DFT results

1. Pt3Ni2Au in P4/mmm, tetragonal, at a pressure of 7.5 GPa: PBEsol+SOC net spin moment 0.28 Bohr magnetons per atom
2. BaAlGaSe4 in Ama2, orthorhombic, uniaxial [001] strain of +1.5%: PBEsol calculated bandgap 2.27 eV
3. TlNiF6 in R-3, rhombohedral: r2SCAN+rVV10 calculated bandgap 0.00 eV
4. Cu2HgSnSe2Te2 in Fmm2, orthorhombic: r²SCAN lowest zone-centre optic mode frequency (negative when imaginary) 31.70 cm⁻¹, orientation-averaged phonon thermal conductivity at 300 K 1.673 W/(m K), lattice thermal conductivity (κxx + κyy + κzz)/3 at 300 K with one isotope per element 1.681 W/(m K)
5. TiTa2Mo6 in P-31m, trigonal: PBEsol formation energy from the elements -0.12 eV per atom
6. B2PAs in P-4m2, tetragonal, uniaxial [100] strain of -2.4%: rMS-RPBEl energy difference ΔE with respect to the unstrained lattice 8.482 meV/atom, tension-positive uniaxial stress -8.901 GPa
7. Na3PSe3S in R3m, rhombohedral: PBEsol (remark: doubtful) mean high-frequency relative permittivity 5.153, polarization-averaged long-wavelength refractive index 2.270
8. RbInO2 in R-3m, rhombohedral: PBEsol electron effective mass m* 0.27 mₑ
9. Mg3Sc3Cu2 in P-62m, hexagonal: r²SCAN density ρ 3.456 g/cm3, mean nearest-neighbour distance 2.835 Å, unit cell dimension a 7.439 Å, cell length c 3.358 Å, mean distance d_avg of the 11 nearest atoms from the Cu site 2.926 Å
10. SrMgSb in I4/mmm: r²SCAN (remark: without LO-TO splitting) highest optical phonon frequency at Γ 227 cm⁻¹
11. TlScF6 in R-3, rhombohedral: PBEsol (remark: doubtful: two programs disagree under PBEsol) volume 16.3 Å3/atom
12. SnSi2 in I-4m2, tetragonal, at a pressure of 4 GPa: PET-OMAD-S (machine-learned potential) volume 23.1 Å3/atom